Compound; Symmetry; System; Functional; Theoretical bandgap [eV]; experiment
Zn2GeSiN4; P21; +1% biaxial strain in the (001) plane; HSE06@PBE; 4.20; -
CaNiGeH; P4/nmm; +1% biaxial strain in the (100) plane, other dimensions held; DFT (LDA); 0.00; -
MnFe₂; P-3m1, #164; (0001) biaxial strain, ε = -3%; DFT (LDA); 0.00; -
BaAlSiH; P3m1, #156; (0001) biaxial strain, ε = +0.5%; HSE06@PBE; 1.09; -
wurtzite ZnSe; P6₃mc, #186; uniaxial strain ε = +0.8% along [0001]; HSE06@PBE; 2.10; unstrained ZnSe (wurtzite, P63mc): band gap = 2.83 eV
ScNbSn₄; F222, #22; (010) biaxial strain, ε = +2%; revPBE; 0.00; -
Ga5As3Sb2; Cm; -; DFT-PBEsol; 0.00; "GaAs0.6Sb0.4 (alloy, F-43m): band gap = 0.95 eV (298 K, E0 transition; flash-evaporated films and bulk samples, optical measurement)"
GeSiAs₂O; Cc, #9; -; DFT-HSE06; 1.43; -
Cd₆STe₅; P-4m2, #115; -; HSE06@PBE; 1.29; -
As₂SbTe₂S; P-3m1, #164; -; DFT-r2SCAN; 0.00; -
AuCuAl4; I422; +2% uniaxial strain along [001]; DFT-PBEsol; 0.00; -
Hg₃S₂Te; C2, #5; C2 configuration, 13% heteroatomic pairs; PBE+D3(BJ); 0.47; -